First-principles data

At the ωB97M-V/SMD//B3LYP-D4 level, the aqueous cleavage of the B-O bond of [B(OH)2F-OSiH3]⁻ (a cluster model of borosilicate glass) by water (helped by H3PO4) (dissociative route in 1 M etchant with 3 extra explicit solvent waters) (remark: this method missed its lab check; the change with temperature is unreliable) shows a Gibbs energy of activation at 80 °C taken as the largest increase from the reactants or any preceding minimum of 36.0 kJ/mol, a log10 of the Eyring rate constant per bond (s⁻¹) at 80 °C and 1 M etchant of 7.5, a Gibbs energy of activation at 160 °C taken as the largest increase from the reactants or any preceding minimum of 51.8 kJ/mol and a log10 of the Eyring rate constant per bond (s⁻¹) at 160 °C and 1 M etchant of 6.7.
At the ωB97M-V/SMD//B3LYP-D4 level, the aqueous cleavage of the Si-O bond of Si(OH)2-O in the ring Si(OH)2O(Si(OH)2O)2 (a cluster model of strained SiO2) by water (3 further explicit waters, in pure water, associative path) (remark: this method missed its lab check; the change with temperature is unreliable) shows a Gibbs energy of activation at 80 °C taken as the largest increase from the reactants or any preceding minimum of 92.5 kJ/mol, a log10 of the Eyring rate constant per bond (s⁻¹) in pure water at 80 °C of -0.8, a Gibbs energy of activation at 160 °C taken as the largest increase from the reactants or any preceding minimum of 109.0 kJ/mol and a log10 of the Eyring rate constant per bond (s⁻¹) in pure water at 160 °C of -0.2.
At the ωB97M-V/SMD//B3LYP-D4 level, the aqueous oxidation of the Ge-Ge bond of GeH3-GeH3 (a cluster model of germanium) by HO2⁻ (oxidation by a one-step mechanism, 1 mol dm⁻³ etchant, 3 explicit water molecules added) (remark: this method missed its lab check; the change with temperature is unreliable; probably too high, as this functional overestimates saddles with a long O-O bond; ωB97M-V's barriers for Ge and SiGe are far above those from measured etch rates) shows a Gibbs energy of activation at 80 °C taken as the largest increase from the reactants or any preceding minimum of 131.6 kJ/mol and a log10 of the Eyring rate constant per bond (s⁻¹) at 80 °C and 1 M etchant of -6.6.
At the ωB97M-V/SMD//B3LYP-D4 level, the wet-etch step in which water, with the help of H$_{3}$PO$_{4}$(aq), cleaves the Si-O bond of SiF$_{3}$-OB(OH)$_{2}$ (model cluster for borosilicate glass) (plus 3 explicit H2O, etchant conc. 1 M, proceeding associatively) (remark: this method missed its lab check; the change with temperature is unreliable) shows a Gibbs energy of activation at 80 °C taken as the largest increase from the reactants or any preceding minimum of 55.2 kJ/mol, a log10 of the Eyring rate constant per bond (s⁻¹) at 80 °C and 1 M etchant of 4.7, a Gibbs energy of activation at 160 °C taken as the largest increase from the reactants or any preceding minimum of 73.0 kJ/mol and a log10 of the Eyring rate constant per bond (s⁻¹) at 160 °C and 1 M etchant of 4.2.
According to ωB97M-V/SMD//B3LYP-D4, the oxidation of the germanium–hydrogen bond of Ge(OH)$_{3}$-H with H$_{2}$O$_{2}$ in aqueous medium (3 additional explicit water molecules, 1 M etchant, stepwise oxidation) (remark: this method missed its lab check; the change with temperature is unreliable; probably too high, as this functional overestimates saddles with a long O-O bond; ωB97M-V's barriers for Ge and SiGe are far above those from measured etch rates) has a Gibbs energy of activation at 80 °C taken as the largest increase from the reactants or any preceding minimum of 151.0 kJ/mol and a log10 of the Eyring rate constant per bond (s⁻¹) at 80 °C and 1 M etchant of -9.5.
At the ωB97M-V/SMD//B3LYP-D4 level, the aqueous-phase attack of the HF$_{2}$⁻ ion that cleaves the Si–N bond of Si(NH$_{2}$)$_{3}$-NH$_{2}$ (a cluster representing silicon nitride) (plus 3 explicit H2O, etchant conc. 1 M, proceeding associatively) (remark: this method missed its lab check; the change with temperature is unreliable; ωB97M-V's Si-N barriers are far below those from measured etch rates) shows a Gibbs energy of activation at 80 °C taken as the largest increase from the reactants or any preceding minimum of 42.3 kJ/mol and a log10 of the Eyring rate constant per bond (s⁻¹) at 80 °C and 1 M etchant of 6.6.
According to ωB97M-V/SMD//B3LYP-D4, the aqueous cleavage of the Sn-O bond of Sn(CH3)(OH)2-OSn(OH)2CH3 (a cluster model of a tin-oxo resist) by acetic acid (3 additional explicit waters, etchant concentration 1 mol/L, via initial coordination of the entering group to the metal) (remark: this method missed its lab check; the change with temperature is unreliable; rough, as its top isn't a saddle; the metal has fewer neighbors than in many solids, so may react far more easily than its film; the metal may hold too few waters; ωB97M-V's barriers on metals are below measured ones; forms with a further bridge, which can be much lower, were left out) has a Gibbs energy of activation at 80 °C taken as the largest increase from the reactants or any preceding minimum of 21.6 kJ/mol and a log10 of the Eyring rate constant per bond (s⁻¹) at 80 °C and 1 M etchant of 9.7.
According to ωB97M-V/SMD//B3LYP-D4, the aqueous cleavage of the In-O bond of In(OH)2(H2O)-OZn(OH)(H2O)2 (a cluster model of an oxide of In, Ga, Zn or Sn, such as IGZO or ITO) by F⁻ (3 additional explicit waters, etchant concentration 1 mol/L, via initial coordination of the entering group to the metal) (remark: this method missed its lab check; the change with temperature is unreliable; the metal has fewer neighbors than in many solids, so may react far more easily than its film; the metal may hold too few waters; ωB97M-V's barriers on metals are below measured ones; forms with a further bridge, which can be much lower, were left out) has a Gibbs energy of activation at 80 °C taken as the largest increase from the reactants or any preceding minimum of 46.4 kJ/mol and a log10 of the Eyring rate constant per bond (s⁻¹) at 80 °C and 1 M etchant of 6.0.
According to ωB97M-V/SMD//B3LYP-D4, the aqueous cleavage of the Ge-Ge bond of Ge(GeH3)(SiH3)(OH)-GeH3 (a cluster model of SiGe) by F⁻ (3 further explicit waters, etchant at 1 mol/L, direct path with no adduct) (remark: this method missed its lab check; the change with temperature is unreliable; ωB97M-V's barriers for Ge and SiGe are far above those from measured etch rates) has a Gibbs energy of activation at 80 °C taken as the largest increase from the reactants or any preceding minimum of 142.6 kJ/mol and a log10 of the Eyring rate constant per bond (s⁻¹) at 80 °C and 1 M etchant of -8.2.
At the ωB97M-V/SMD//B3LYP-D4 level, Si–Si oxidation in SiF$_{3}$–SiH$_{3}$ (Si cluster model) by CH3COOOH(aq) (3 additional explicit water molecules, 1 M etchant, stepwise oxidation) (remark: this method missed its lab check; the change with temperature is unreliable) shows a Gibbs energy of activation at 80 °C taken as the largest increase from the reactants or any preceding minimum of 62.9 kJ/mol and a log10 of the Eyring rate constant per bond (s⁻¹) at 80 °C and 1 M etchant of 3.6.
At the ωB97M-V/SMD//B3LYP-D4 level, the aqueous cleavage of the In-N bond of In(OH)2(H2O)-NHIn(OH)2(H2O) (a cluster model of InN) by F⁻ (3 further explicit waters, etchant at 1 mol/L, a path on which the metal first binds the new group) (remark: this method missed its lab check; the change with temperature is unreliable; the metal has fewer neighbors than in many solids, so may react far more easily than its film; the metal may hold too few waters; ωB97M-V's barriers on metals are below measured ones; forms with a further bridge, which can be much lower, were left out) shows a Gibbs energy of activation at 80 °C taken as the largest increase from the reactants or any preceding minimum of 71.8 kJ/mol and a log10 of the Eyring rate constant per bond (s⁻¹) at 80 °C and 1 M etchant of 2.2.
According to ωB97M-V/SMD//B3LYP-D4, aqueous-phase Si–N bond breaking by H$_{3}$PO$_{4}$ in silicon nitride modeled by the Si(OH)$_{3}$-NH$_{2}$ cluster (plus 3 explicit H2O, etchant conc. 1 M, proceeding associatively) (remark: this method missed its lab check; the change with temperature is unreliable; ωB97M-V's Si-N barriers are far below those from measured etch rates) has a Gibbs energy of activation at 80 °C taken as the largest increase from the reactants or any preceding minimum of 26.2 kJ/mol, a log10 of the Eyring rate constant per bond (s⁻¹) at 80 °C and 1 M etchant of 9.0, a Gibbs energy of activation at 160 °C taken as the largest increase from the reactants or any preceding minimum of 31.9 kJ/mol and a log10 of the Eyring rate constant per bond (s⁻¹) at 160 °C and 1 M etchant of 9.1.